Computed values

Compound, Symmetry, System, Functional, Remark, Substitution energy [eV]
CuCd2GaTe4, No. 121, "Cd-site Al (AlCd), 1 in 8", r²SCAN+SOC, doubtful: it includes the strain energy of another functional's geometry, 0.8
AgCuF6, No. 148, "Cu-site Zn (ZnCu), 1 in 4", r²SCAN+rVV10, -, -1.0
BaAu3Si, P21/m, "As substituting for Si, 1 in 6", r2SCAN, -, 0.2
Ti6O, No. 12, "O-site P (PO), 1 in 4", OFR2, doubtful: it includes the strain energy of another functional's geometry, 5.0
La2Cu2O5, Pbam, "Ca substituting for La, 1 in 8", PBEsol, -, 1.9
HfZrTi4N6, No. 156, "N-site C (CN) (site 2 of 6), 1 in 24", r2SCAN, -, 1.4
ZrTaIr2Si2, No. 11, "Si-site Al (AlSi) (9-fold site), 1 in 8", PBEsol, -, 1.0
YZnSn, No. 194, "Y-site Lu (LuY) (next to 6 Zn), 1 in 12", r²SCAN+D3(BJ)-ATM+SOC, doubtful: it includes the strain energy of another functional's geometry, 0.4
Ca2CuO3, Immm, "Cd substituting for Ca, 1 in 10", PBEsol, -, 4.3
Sr2ScPd7P3, No. 119, "Sr-site Ba (BaSr), 1 in 4", OFR2, doubtful: it includes the strain energy of another functional's geometry, 0.4
TiZr2TaSe8, No. 12, "Se-site Te (TeSe) (site 1 of 4), 1 in 16", r²SCAN+D3(BJ), -, 0.7
Mg2Cd4SSe5, Pm, "Sb substituting for Se (site 1 of 5), 1 in 10", r²SCAN+D3(BJ), doubtful: it includes the strain energy of another functional's geometry, 3.1
TiNbCo4Al2, No. 115, "Ti-site Ta (TaTi), 1 in 4", HSE06, -, 0.7
tetradymite-type Bi₂Te₂Se, #166, "Ir-for-Bi substitution, 1 in 14", r2SCAN, doubtful: it includes the strain energy of another functional's geometry, 1.0
NiSi2, No. 225, "Si-site Re (ReSi), 1 in 32", r²SCAN+rVV10+SOC, doubtful, 1.1
SrRuIrSi2, No. 119, "Ru-site Mo (MoRu), 1 in 5", r2SCAN, -, 1.6
CdZn3O4, No. 31, "Cd-site Cu (CuCd), 1 in 4", PET-OMat-S (machine-learned potential), -, 1.7
AlB2-type YB2, No. 191, "B-site Ga (GaB), 1 in 16", r2SCAN, -, 1.0
β-NiAl, -, "Ni-site Ir (IrNi), 1 in 16", PBEsol, -, -0.4
SrNiCuGa, No. 160, "Cu-site Li (LiCu), 1 in 8", vdW-DF-cx, doubtful: it includes the strain energy of another functional's geometry, 0.1
CsZn4As3, No. 123, "Cs-site Ra (RaCs), 1 in 4", r²SCAN+SOC, doubtful: it includes the strain energy of another functional's geometry, -0.5
MoSi2-type Au2Al, -, "Al-site Ag (AgAl), 1 in 9", r²SCAN+SOC, doubtful: it includes the strain energy of another functional's geometry, 1.2
MgCu2SnSe4, I-4, "Bi substituting for Sn, 1 in 4", PBEsol, -, 0.9
Li2VF6, No. 136, "Li-site Zn (Zn_Li), 1 in 8", r2SCAN, -, 1.6